Simulation summary

alpha-N$_{4}$Si$_{3}$, gold substituting for silicon (Au$_\text{Si}$), on the 6c site with 4 N neighbours at a mean 1.74 Å by DD-RSH-CAM (remark: spin-orbit coupling matters here, and is left out; less sure for a partly filled d or f shell) -> charge-state transition level (0/1-) referenced to the VBM 2.28 eV, charge-state transition level (0/1-) under the CBM 4.97 eV, charge-state transition level (1-/2-) referenced to the VBM 3.19 eV, charge-state transition level (1-/2-) under the CBM 4.06 eV, charge-state transition level (2-/3-) referenced to the VBM 4.25 eV, charge-state transition level (2-/3-) under the CBM 3.00 eV
tungsten oxide WO$_{3}$ [P2$_{1}$/c], titanium interstitial defect (Ti$_\text{i}$) by HSE (remark: a lower state may be missing; a less sure level; less sure for a partly filled d or f shell; the host's gap is unsure; this method missed its lab check) -> charge-state transition level (4+/3+) referenced to the VBM 2.93 eV, charge-state transition level (4+/3+) under the CBM 0.18 eV
interstitially incorporated Co in H-containing amorphous SiOCN (11% H), mean over cells' lowest sites by r²SCAN (remark: not checked against measurements; the glass is a bond-switching model) -> charge-state transition level (2+/1+) referenced to the VBM 0.70 eV, charge-state transition level (1+/0) referenced to the VBM 1.69 eV, charge-state transition level (0/1-) referenced to the VBM 3.24 eV
indium phosphide InP, ruthenium substituting for indium (Ru$_\text{In}$) by G0W0@r2SCAN + r2SCAN+rVV10 relaxation energies (remark: less sure for a partly filled d or f shell; a charge may not be stable; not converged with the cell's size; not checked against measurements) -> charge-state transition level (0/1-) referenced to the VBM 1.57 eV
C-type O$_{3}$Y$_{2}$, nitrogen substituting for oxygen (N$_\text{O}$), in its lowest form at each charge by DD-r2SCAN (remark: not checked against measurements) -> charge-state transition level (0/1-) referenced to the VBM 3.30 eV, pressure dependence of the (0/-1) level above E$_{V}$, d(E$_{T}$ − E$_{V}$)/dP 7 meV/GPa, pressure coefficient of the energy separation from the (0/-1) level up to the CBM 23 meV/GPa
monoclinic HfO2 [P21/c], interstitial B, in its lowest form at each charge by r²SCAN (remark: not checked against measurements) -> charge-state transition level (3+/1+) referenced to the VBM 3.07 eV, pressure dependence of the (+3/+1) level above E$_{V}$, d(E$_{T}$ − E$_{V}$)/dP -2 meV/GPa, pressure coefficient of the energy separation from the (+3/+1) level up to the CBM 8 meV/GPa
sinoite (N$_{2}$OSi$_{2}$), boron substituting for nitrogen (B$_\text{N}$) by G0W0@r2SCAN + r2SCAN relaxation energies (remark: the host's gap may be too narrow; not converged with the cell's size; not checked against measurements) -> charge-state transition level (0/1-) referenced to the VBM 3.77 eV, charge-state transition level (1-/2-) referenced to the VBM 5.76 eV
CuAu-ordered AlAs$_{2}$Ga [P$\bar{4}$m2], silicon interstitial defect (Si$_\text{i}$), an ordered alloy by HSE (remark: a charge may not be stable; a lower state may be missing; the guest may have taken a host atom's site; this method missed its lab check) -> charge-state transition level (4+/2+) referenced to the VBM 0.20 eV, charge-state transition level (4+/2+) under the CBM 1.65 eV
h-BN [P63/mmc], interstitial K by HSE (remark: a lower state may be missing; the host's gap may be too narrow; this method missed its lab check) -> charge-state transition level (1+/0) referenced to the VBM 5.08 eV, charge-state transition level (1+/0) under the CBM 0.44 eV
Ru interstitial in a-GeSe$_{2}$, mean over cells' lowest sites by r2SCAN+rVV10 on r2SCAN geometries (remark: not checked against measurements; a learned potential made the glass; the guest binds to a flaw of the glass in some cells; an electronic state is unsure; inside a band) -> charge-state transition level (2+/1+) referenced to the VBM -0.20 eV
Sb adatom on free-standing monolayer 2H-MoTe$_{2}$ by dielectric-dependent range-separated hybrid r2SCAN (remark: such values missed their lab check) -> charge-state transition level (1+/0) referenced to the VBM 0.56 eV, charge-state transition level (1+/0) under the CBM 1.34 eV, Fermi-level position of the +1/0 charge-state transition, with the vacuum level as zero -4.84 eV, charge-state transition level (0/1-) referenced to the VBM 1.61 eV, charge-state transition level (0/1-) under the CBM 0.30 eV, Fermi-level position of the 0/-1 charge-state transition, with the vacuum level as zero -3.79 eV
YAG (Al$_{5}$O$_{12}$Y$_{3}$) [Ia$\bar{3}$d], tungsten substituting for aluminum (W$_\text{Al}$), on the 16a site with 6 O neighbours at a mean 1.92 Å by r2SCAN with HSE06 band edges (remark: spin-orbit coupling matters here, and is left out; less sure for a partly filled d or f shell; an unsure finite-size correction; the host's gap may be too narrow) -> charge-state transition level (3+/2+) referenced to the VBM 2.55 eV, charge-state transition level (3+/2+) under the CBM 3.71 eV